Computed values

Crystal, Space group, Case, Theory, Remark, Result, observed
Au1 Cu1 Sn1, I4/mmm, +1.2% uniaxial strain parallel to [100], r²SCAN, -, lattice constant c 12.72 Å; density 11.55 g/cm³; mean distance to the nearest neighbour 2.681 Å; shortest distance from Au to its first shell of neighbours 2.643 Å; longest distance from Au to its first shell of neighbours 2.942 Å; mean transverse strain -0.380 %, -
Co1 Ir1 Ta1, P6_3/mmc, -, MACE-MPA-0 (machine-learned potential), without LO-TO splitting, highest zone-center phonon 233 cm⁻¹, -
C1 Co1 Fe2 La1, P4/mmm, -, r²SCAN, -, bulk modulus 128 GPa, -
copper, -, -, MACE-MPA-0 (machine-learned potential), -, longitudinal speed of sound in a polycrystal 4.681 km/s; transverse speed of sound in a polycrystal 2.286 km/s; elastic Debye temperature 333.5 K, "longitudinal speed of sound = 4700 m/s (mean value), transverse speed of sound = 2250 m/s (polycrystal, ultrasonic), Debye temperature = 315 K (3-layer polytype, calorimetric, Debye curve matched to heat capacity at half of 3R)"
Ge2 O6 Sn1 Zr1, P4/mmm, -, r²SCAN, doubtful, hole mass (harmonic mean over directions) 1.634 m_e, -
Ge1 Pb3, Pmmn, -, TPSS, -, density of states within about 0.2 eV of the Fermi level 0.254 states/eV per atom, -
Cu2 W1 Zn1, P4/mmm, -, r²SCAN, -, formation energy 0.13 eV per atom, -
Ga2As2Se3Te3, P2/m, +0.5% uniaxial strain along [010], PBEsol, -, volume 24.1 Å³ per atom, -
Mo3 Nb1 S4 Se4, P-6m2, -, HSE06+D3(BJ), doubtful: it includes the strain energy of another functional's geometry, formation energy -0.91 eV per atom, -
As4 Br1 Cl1 La2 O8, I4/mmm, -, HSE06, -, theoretical band gap 1.08 eV, -
Al1 Cl6 Cs2 Tl1, Fm-3m, (111) plane strained biaxially by -1.5%, GLLB-SC, -, hole mass (harmonic mean over directions) 1.415 m_e, -
In3 U1, Pm-3m, -, mBEEF, -, theoretical band gap 0.00 eV, "band gap = 0 eV (AuCu3 type, a metal, no gap)"
Co1 Ni1 Si1, P4/nmm, -, PBEsol+DMFT, -, largest lasting moment of a d shell in the paramagnet 0.295 μB; largest instantaneous moment of a d shell 1.383 μB; mass enhancement of the quasiparticles 1.469, -
LiIrSi2O6, R3, -, AM05, doubtful, electron effective mass 0.78 electron masses, -
Ca1 Na1 P1, F-43m, -, N12, -, static dielectric constant 10.7, -
As2 Hf1 Mn2, I4/mmm, (110) plane strained biaxially by -1%, PBEsol, -, volume 14.4 Å³ per atom, -
Ag1 Cu2 In5, Cm, -, LDA, -, theoretical band gap 0.00 eV, -
TaSnS3Se, Pm, -, LDA, -, density of states within about 0.2 eV of the Fermi level 0.399 states/eV per atom, -
As4 Hf1 Pd4 Zr2, Pm, +0.75% uniaxial strain parallel to [001], PBEsol, "doubtful: the average over energy may be far from the value at the Fermi level itself, and can even change the other way", density of states within about 0.4 eV of the Fermi level 0.252 states/eV per atom, -
Au3 Co1 Ni12, P4/mmm, -, vdW-DF2, -, magnetic moment 0.52 μB per atom, -
Cr1 N5 Nb2 Ti2, R-3m, "ordered, space group R-3m, 14% unlike pairs", HISS, -, magnetic moment 0.16 μB per atom, -
Ta5Cr2, R-3m, +0.75% biaxial strain in the (0001) plane, r²SCAN, -, strain normal to the (0001) plane -0.689 %, -
Ga1 Ti5, Cmmm, constrained to the Ti5Sn lattice, PBEsol, -, density of states within about 0.2 eV of the Fermi level 1.384 states/eV per atom; shear modulus (Hill average) 35.86 GPa; Young's modulus (Hill average) 95.05 GPa; Poisson's ratio (Hill average) 0.325; longitudinal speed of sound in a polycrystal 5.283 km/s; transverse speed of sound in a polycrystal 2.688 km/s, -
alpha-O, C2/m, -4.5% biaxial strain in the (100) plane, HSE06+D3(BJ), -, magnetic moment 1.00 μB per atom, -